HSE run on CsCaCO3F (P-6m2) finished: computed bandgap = 6.12 eV
r2SCAN0 run on ordered MgS₀.₆Se₀.₂Te₀.₂ (Imm2), at 1 GPa finished: computed bandgap = 3.57 eV